* Tl2Co(SO4)2·6H2O (P21/c): r²SCAN+U occupation n_6s per Tl atom 2.0, centroid of the occupied Tl 6s PDOS (E_VBM = 0) -2.72 eV, occupation n_6p per Tl atom 0.4, centroid of the occupied Tl 6p PDOS (E_VBM = 0) -3.44 eV, occupation n_3d per Co atom 7.2, centroid of the occupied Co 3d PDOS (E_VBM = 0) -1.93 eV